We ran ωB97M-V//ωB97X-D3(BJ) on gas-phase elimination of an atomic fluorine anion from InFI2⁻ to leave InI2 (remark: not checked against measurements) and found that its 0 K dissociation energy is 3.55 eV.
We ran ωB97M-V//ωB97X-D3(BJ) on the Au⁻ + Br dissociation channel of gas-phase AuBr⁻ (remark: not checked against measurements; unsure, as CCSD(T) disagrees; includes a large, rough spin-orbit shift) and found that its 0 K dissociation energy is 2.70 eV.
When the gas-phase dissociation In(allyl)3⁺ → In(allyl)2 + allyl⁺ is calculated with ωB97M-V//ωB97X-D3(BJ) (remark: not checked against measurements), the 0 K dissociation energy is 2.91 eV.
When the gas-phase dissociation ScCl3(OMe2)⁺ → ScCl3 + Me2O⁺ is calculated with ωB97M-V//ωB97X-D3(BJ) (remark: not checked against measurements), the 0 K dissociation energy is 1.27 eV.
When the gas-phase dissociation GaMeCl2⁺ → GaCl2⁺ + CH3 is calculated with ωB97M-V//ωB97X-D3(BJ) (remark: not checked against measurements), the 0 K dissociation energy is 1.03 eV.
We ran ωB97M-V//ωB97X-D3(BJ) on gas-phase elimination of an atomic oxygen anion from Si(O)H(OH)⁻ to leave SiH(OH) (remark: not checked against measurements) and found that its 0 K dissociation energy is 5.20 eV.
We ran ωB97M-V//ωB97X-D3(BJ) on the gas-phase dissociation Zn(Me-amd)2⁻ (rearranged) → Zn(Me-amd) + Me-amd⁻ (Me-amd: N,N'-dimethylacetamidinato) (remark: not checked against measurements; the ion is at best metastable) and found that its 0 K dissociation energy is 1.59 eV.
When the gas-phase dissociation Ir(iPr-amd)(CO)2⁺ → Ir(iPr-amd)(CO)⁺ + CO (iPr-amd: N,N'-diisopropylacetamidinato) is calculated with ωB97M-V//ωB97X-D3(BJ) (remark: not checked against measurements), the 0 K dissociation energy is 2.15 eV.